Simulation summary

compound & symmetry & system & method & result \\
\hline
TiSiGe & F222, no. 22 & (110) facet, 4.3 Å thick film & PBE & electron work function 3.80 eV \\
In2GaSb3 & Pm & - & MACE-MPA-0 (machine-learned potential) & bulk modulus B$_{0}$ 43 GPa \\
Ge$_{2}$STe & Pm, no. 6 & substitutional Sb impurity at the Te site (SbTe), doped with 25% antimony & PBE & unit-cell edge length a 4.306 angstrom; unit cell dimension b 3.973 angstrom; c 5.891 angstrom; average bond length at the dopant site (6 nearest neighbors) 2.914 angstrom; atomic volume change ΔΩ/Ω$_{0}$ -3.548 % \\
MoSeTe & P$\bar{3}$m1, no. 164 & - & PBE+D3(BJ) & conduction-band effective mass 0.55 m_e \\